Computed values

[PBEsol+D3] I₆PbSn (R3), -1.6% strain applied along the [112̄0] axis: CBM effective mass = 0.94 m_e
[r²SCAN] Cd5HgS6 (Cm): heat of formation = -0.69 eV atom⁻¹